r2SCAN with HSE06 band edges gives Sr on the Ag site in AgMg2GaS4 [I-42m, tetragonal] (in the growth limit that most favours this defect) a formation energy with the Fermi level at midgap of 1.55 eV. DD-RSH-CAM gives a Se monovacancy in Al2GeSe [I-42d, tetragonal] (remark: further charges may be stable) a trap level Et − Ev (+2/0) of 0.77 eV, a trap depth Ec − Et (+2/0) of 1.12 eV, a trap level Et − Ev (0/-2) of 1.43 eV and a trap depth Ec − Et (0/-2) of 0.46 eV. DD-RSH-CAM predicts that N on O's site in Ca2SiB2O7 [P-421m] (site 8f at 0.08 0.18 0.81) has a trap level Et − Ev (+2/+1) of 2.12 eV, a trap depth Ec − Et (+2/+1) of 7.66 eV, a trap level Et − Ev (+1/0) of 2.36 eV, a trap depth Ec − Et (+1/0) of 7.43 eV, a trap level Et − Ev (0/-1) of 4.13 eV and a trap depth Ec − Et (0/-1) of 5.65 eV. r2SCAN+rVV10 predicts that a (001)-oriented Rb2Se5 surface [P2_12_12_1, orthorhombic] (Se-terminated, with RbSe beneath, from the bulk band edges) has a VBM depth below vacuum of 4.72 eV. HSE06 hybrid DFT predicts that interstitial Au in La3Au3Bi4 [I-43d] has a trap level Et − Ev (+1/0) of 0.77 eV and a trap depth Ec − Et (+1/0) of 0.00 eV. HSE06 hybrid DFT predicts that Al on the Zr site next to Al on the Zr site in monoclinic ZrO2 (remark: the host may rearrange around Al_Zr–Al_Zr(+1); a lower state of Al_Zr–Al_Zr(+1) may be missing; shallow levels aren't counted) has a most positive stable net charge of 1 e. HSE06 hybrid DFT predicts that C20H20MnN2O8 [P-1, triclinic] has a calculated band gap of the monolayer of 2.31 eV. r2SCAN meta-GGA gives a (100)-oriented YbPdGa surface [Pnma, orthorhombic] (Yb-terminated, with Yb beneath and, on the other side, Ga-terminated, with Pd beneath) an average surface energy of 1.20 J/m2 and an average of the principal surface stresses (mean of both faces, tension positive) of 0.7 N/m. r2SCAN meta-GGA gives a (10-11)-oriented Y10Ga3Sb3 surface [P-62m, hexagonal] (terminated by half a plane of YGa, with YSb beneath) a surface energy γ of 1.13 J/m2. r2SCAN meta-GGA gives a (001)-oriented BaRu2P2 surface [I4/mmm, tetragonal] (terminated by half a plane of Ba, with P beneath) a work function φ of 1.50 eV. r2SCAN meta-GGA gives a (110)-oriented Na2CuAs surface [Cmcm, orthorhombic] (Na-terminated, with As beneath, from the bulk band edges) a VBM depth below vacuum of 2.83 eV. r2SCAN meta-GGA gives the (100) surface of rock-salt CdS [Fm-3m] (ending in CdS over CdS) a perpendicular relaxation of the outermost cadmium atoms away from the slab's central plane of -0.10 Å and a perpendicular relaxation of the outermost sulfur atoms away from the slab's central plane of 0.10 Å. r2SCAN with HSE06 band edges gives F on the O site in α-Li5AlO4 (8c site (0.23, 0.24, 0.75)) a number of unpaired electrons in the +1 charge state of 0.00, a number of unpaired electrons in the 0 charge state of 1 and a number of unpaired electrons in the -1 charge state of 0.00. r2SCAN+U+rVV10 predicts that MnF4 [Cmce] has an exfoliation energy of 17.5 meV/Å^2, an exfoliation energy E_exf of 41 meV per atom, a single-layer ionisation potential of 10.18 eV and a single-layer electron affinity of 8.71 eV. HSE06 hybrid DFT gives a Ga monovacancy in GaSe2 [P1, triclinic] (Wyckoff position 1a (0, 0, 0)) a trap level Et − Ev (-2/-3) of 1.12 eV and a trap depth Ec − Et (-2/-3) of 0.48 eV. r2SCAN with HSE06 band edges predicts that a Fe interstitial defect in α-Al2O3 (remark: further charges may be stable) has a trap level Et − Ev (+1/0) of 6.53 eV, a trap depth Ec − Et (+1/0) of 1.56 eV, a trap level Et − Ev (0/-2) of 7.66 eV and a trap depth Ec − Et (0/-2) of 0.43 eV.